DFT results

The 121Sb Mössbauer spectrum of La3Mg2SbO9 [P21/c] was studied in r2SCAN, where its isomer shift against InSb (Sb) equals 8.34 mm/s, its quadrupole coupling (Sb) equals -0.44 mm/s, its field gradient Vzz (Sb) equals 1.00 ×10²¹ V/m² and its field gradient's asymmetry (Sb) equals 0.53.

The 121Sb Mössbauer spectrum of Rb2LiSb [Cmcm] was studied in r2SCAN+rVV10, where its isomer shift against InSb (Sb) equals 1.11 mm/s, its quadrupole coupling (Sb) equals -1.20 mm/s, its field gradient Vzz (Sb) equals 2.74 ×10²¹ V/m² and its field gradient's asymmetry (Sb) equals 0.24.

Within r2SCAN, the 121Sb nuclear gamma resonance (NGR) spectrum of rhombohedral CsK2SbF6 [R3] is found to have an isomer shift against InSb (Sb) of -6.97 mm/s, a quadrupole coupling (Sb) of 10.99 mm/s, a field gradient Vzz (Sb) of -25.1 ×10²¹ V/m² and a field gradient's asymmetry (Sb) of 0.00.

The 121Sb nuclear gamma resonance (NGR) spectrum of orthorhombic Ba2GeSbSe5 [Cmc21] was studied in r2SCAN+rVV10, where its isomer shift against InSb (Sb) equals -7.23 mm/s, its quadrupole coupling (Sb) equals 7.02 mm/s, its field gradient Vzz (Sb) equals -16.0 ×10²¹ V/m² and its field gradient's asymmetry (Sb) equals 0.31.

The 121Sb nuclear gamma resonance (NGR) spectrum of trigonal SrCaCu2Sb2 [P-3m1] was studied in r2SCAN, where its isomer shift against InSb (Sb) equals 2.04 mm/s, its quadrupole coupling (Sb) equals 2.44 mm/s, its field gradient Vzz (Sb) equals -5.55 ×10²¹ V/m² and its field gradient's asymmetry (Sb) equals 0.00.

The 121Sb nuclear gamma resonance (NGR) spectrum of tetragonal dimanganese antimonide [P4/nmm] was studied in r2SCAN, where its isomer shift against InSb (Sb) equals 1.48 mm/s, its quadrupole coupling (Sb) equals 0.61 mm/s, its field gradient Vzz (Sb) equals -1.38 ×10²¹ V/m² and its field gradient's asymmetry (Sb) equals 0.00.

The 121Sb nuclear gamma resonance (NGR) spectrum of monoclinic Ba6Bi2SbAs [P21/c] was studied in r2SCAN+rVV10, where its isomer shift against InSb (Sb) equals 0.99 mm/s, its quadrupole coupling (Sb) equals -3.35 mm/s, its field gradient Vzz (Sb) equals 7.64 ×10²¹ V/m² and its field gradient's asymmetry (Sb) equals 0.37.

Within r2SCAN, the 121Sb nuclear gamma resonance (NGR) spectrum of tetragonal Ti5SnSb2 [I4/mcm] is found to have an isomer shift against InSb (Sb) of 2.28 mm/s, a quadrupole coupling (Sb) of -6.23 mm/s, a field gradient Vzz (Sb) of 14.2 ×10²¹ V/m² and a field gradient's asymmetry (Sb) of 0.51.

Within r2SCAN+rVV10, the 121Sb nuclear gamma resonance (NGR) spectrum of monoclinic Bi4SbS7 [Cm] is found to have an isomer shift against InSb (Sb) of -7.38 mm/s, a quadrupole coupling (Sb) of -3.53 mm/s, a field gradient Vzz (Sb) of 8.04 ×10²¹ V/m² and a field gradient's asymmetry (Sb) of 0.50.

Within r2SCAN, the 121Sb nuclear gamma resonance (NGR) spectrum of tetragonal NiIrSb [P4/nmm] is found to have an isomer shift against InSb (Sb) of 3.43 mm/s, a quadrupole coupling (Sb) of 3.56 mm/s, a field gradient Vzz (Sb) of -8.12 ×10²¹ V/m² and a field gradient's asymmetry (Sb) of 0.00.

The 121Sb Mössbauer spectrum of BiRhSbO6 [P-31c] was studied in r2SCAN, where its isomer shift against InSb (Sb) equals 6.74 mm/s, its quadrupole coupling (Sb) equals -2.14 mm/s, its field gradient Vzz (Sb) equals 4.89 ×10²¹ V/m² and its field gradient's asymmetry (Sb) equals 0.00.

The 121Sb nuclear gamma resonance (NGR) spectrum of triclinic K2ZnSb(SH)S3 [P-1] was studied in r2SCAN, where its isomer shift against InSb (Sb) equals -3.04 mm/s, its quadrupole coupling (Sb) equals 12.38 mm/s, its field gradient Vzz (Sb) equals -28.2 ×10²¹ V/m² and its field gradient's asymmetry (Sb) equals 0.03.

Within r2SCAN+rVV10, the 121Sb nuclear gamma resonance (NGR) spectrum of cubic InAl3Sb4 [P-43m] is found to have an isomer shift against InSb (Sb) of 1.22 mm/s, a quadrupole coupling (Sb) of -1.20 mm/s, a field gradient Vzz (Sb) of 2.73 ×10²¹ V/m² and a field gradient's asymmetry (Sb) of 0.00.

The 121Sb nuclear gamma resonance (NGR) spectrum of tetragonal BaNiPdSb2 [I-4m2] was studied in r2SCAN, where its isomer shift against InSb (Sb) equals 0.60 mm/s, its quadrupole coupling (Sb) equals -9.40 mm/s, its field gradient Vzz (Sb) equals 21.4 ×10²¹ V/m² and its field gradient's asymmetry (Sb) equals 0.15.

Within r2SCAN+rVV10, the 121Sb nuclear gamma resonance (NGR) spectrum of orthorhombic K2InSb [Pbcm] is found to have an isomer shift against InSb (Sb) of 0.38 mm/s, a quadrupole coupling (Sb) of 8.55 mm/s, a field gradient Vzz (Sb) of -19.5 ×10²¹ V/m² and a field gradient's asymmetry (Sb) of 0.34.

The 121Sb nuclear gamma resonance (NGR) spectrum of monoclinic Au4SnSb2 [C2/c] was studied in r2SCAN, where its isomer shift against InSb (Sb) equals -2.45 mm/s, its quadrupole coupling (Sb) equals 2.95 mm/s, its field gradient Vzz (Sb) equals -6.72 ×10²¹ V/m² and its field gradient's asymmetry (Sb) equals 0.31.

Within r2SCAN, the 121Sb nuclear gamma resonance (NGR) spectrum of monoclinic Pd8Bi2Sb [C2/m] is found to have an isomer shift against InSb (Sb) of 1.37 mm/s, a quadrupole coupling (Sb) of 2.55 mm/s, a field gradient Vzz (Sb) of -5.81 ×10²¹ V/m² and a field gradient's asymmetry (Sb) of 0.27.

The 121Sb nuclear gamma resonance (NGR) spectrum of orthorhombic Cs2SnSb2 [Ibam] was studied in r2SCAN+rVV10, where its isomer shift against InSb (Sb) equals -0.26 mm/s, its quadrupole coupling (Sb) equals 15.79 mm/s, its field gradient Vzz (Sb) equals -36.0 ×10²¹ V/m² and its field gradient's asymmetry (Sb) equals 0.58.

The 121Sb nuclear gamma resonance (NGR) spectrum of monoclinic La4SbTe2S [P2/m] was studied in r2SCAN+rVV10, where its isomer shift against InSb (Sb) equals 1.16 mm/s, its quadrupole coupling (Sb) equals -0.39 mm/s, its field gradient Vzz (Sb) equals 0.88 ×10²¹ V/m² and its field gradient's asymmetry (Sb) equals 0.66.

Within r2SCAN+rVV10, the 121Sb nuclear gamma resonance (NGR) spectrum of monoclinic Ba2CdSbP [P21/m] is found to have an isomer shift against InSb (Sb) of 0.78 mm/s, a quadrupole coupling (Sb) of 4.94 mm/s, a field gradient Vzz (Sb) of -11.3 ×10²¹ V/m² and a field gradient's asymmetry (Sb) of 0.63.

The 121Sb nuclear gamma resonance (NGR) spectrum of orthorhombic ScZr2Sb [Cmcm] was studied in r2SCAN, where its isomer shift against InSb (Sb) equals 2.03 mm/s, its quadrupole coupling (Sb) equals 0.96 mm/s, its field gradient Vzz (Sb) equals -2.20 ×10²¹ V/m² and its field gradient's asymmetry (Sb) equals 0.17.

The 121Sb nuclear gamma resonance (NGR) spectrum of Heusler Ni2CuSb was studied in r2SCAN, where its isomer shift against InSb (Sb) equals 3.28 mm/s and its quadrupole coupling (Sb) equals 0.00 mm/s.

The 121Sb nuclear gamma resonance (NGR) spectrum of rhombohedral BaSn2Sb2 [R-3m] was studied in r2SCAN+rVV10, where its isomer shift against InSb (Sb) equals 0.18 mm/s, its quadrupole coupling (Sb) equals 3.54 mm/s, its field gradient Vzz (Sb) equals -8.08 ×10²¹ V/m² and its field gradient's asymmetry (Sb) equals 0.00.

Within r2SCAN+rVV10, the 121Sb nuclear gamma resonance (NGR) spectrum of hexagonal Sr2Ca3Sb3 [P63/mcm] is found to have an isomer shift against InSb (Sb) of 1.36 mm/s, a quadrupole coupling (Sb) of -2.38 mm/s, a field gradient Vzz (Sb) of 5.42 ×10²¹ V/m² and a field gradient's asymmetry (Sb) of 0.67.

The 121Sb Mössbauer spectrum of Rb2Ca2SbP [P4mm] was studied in r2SCAN+rVV10, where its isomer shift against InSb (Sb) equals 1.41 mm/s, its quadrupole coupling (Sb) equals -3.17 mm/s, its field gradient Vzz (Sb) equals 7.22 ×10²¹ V/m² and its field gradient's asymmetry (Sb) equals 0.00.

The 121Sb nuclear gamma resonance (NGR) spectrum of monoclinic Ba4SbAsCl2 [P2/m] was studied in r2SCAN+rVV10, where its isomer shift against InSb (Sb) equals 1.16 mm/s, its quadrupole coupling (Sb) equals -2.59 mm/s, its field gradient Vzz (Sb) equals 5.91 ×10²¹ V/m² and its field gradient's asymmetry (Sb) equals 0.19.

Within r2SCAN+rVV10, the 121Sb nuclear gamma resonance (NGR) spectrum of rhombohedral Ba8SbAs3Br4 [R-3m] is found to have an isomer shift against InSb (Sb) of 1.17 mm/s, a quadrupole coupling (Sb) of -2.28 mm/s, a field gradient Vzz (Sb) of 5.20 ×10²¹ V/m² and a field gradient's asymmetry (Sb) of 0.00.

The 121Sb nuclear gamma resonance (NGR) spectrum of monoclinic Ba3MnSb2O9 [C2/c] was studied in r2SCAN, where its isomer shift against InSb (Sb) equals 7.29 mm/s, its quadrupole coupling (Sb) equals -0.91 mm/s, its field gradient Vzz (Sb) equals 2.08 ×10²¹ V/m² and its field gradient's asymmetry (Sb) equals 0.44.

The 121Sb nuclear gamma resonance (NGR) spectrum of rhombohedral Pd12Cu6Sb [R-3] was studied in r2SCAN, where its isomer shift against InSb (Sb) equals 2.20 mm/s, its quadrupole coupling (Sb) equals -1.36 mm/s, its field gradient Vzz (Sb) equals 3.09 ×10²¹ V/m² and its field gradient's asymmetry (Sb) equals 0.00.

Within r2SCAN+rVV10, the 121Sb nuclear gamma resonance (NGR) spectrum of hexagonal Y5Sb3 [P63/mcm] is found to have an isomer shift against InSb (Sb) of 1.68 mm/s, a quadrupole coupling (Sb) of -2.93 mm/s, a field gradient Vzz (Sb) of 6.68 ×10²¹ V/m² and a field gradient's asymmetry (Sb) of 0.18.

Within r2SCAN+rVV10, the 121Sb nuclear gamma resonance (NGR) spectrum of cubic NaEuHgSb [F-43m] is found to have an isomer shift against InSb (Sb) of 0.59 mm/s and a quadrupole coupling (Sb) of 0.00 mm/s.

The 121Sb Mössbauer spectrum of PdSnSb [F-43m] was studied in r2SCAN, where its isomer shift against InSb (Sb) equals -2.14 mm/s and its quadrupole coupling (Sb) equals 0.00 mm/s.